Au₅Ag [#189], applied [0001]–[112̄0] shear of +2.25% | EAM (force field) (remark: without LO-TO splitting) | highest zone-center phonon: 140 cm-1
MgAg₂SiTe₄ [#121] | GGA-PBEsol | volume: 30 Å³/atom
ordered Na₂Se₀.₅S₀.₅ [#123] | PET-OMAD-S (machine-learned potential) | volume: 24 Å³/atom
BaPbZnO₂Br₂ [#8] | GGA-PBEsol | transverse speed of sound in a polycrystal: 1.710 km/s | elastic Debye temperature: 201.0 K